crystal	space group	case	method	remark	calculated ε(lowest unoccupied) − ε(highest occupied) [eV]
N2Si	Pa-3, cubic	vanadium replacing Si, substitution level 1/16	r²SCAN+rVV10	doubtful: the run may have ended in a false, metastable or unconverged electronic or spin state	0.000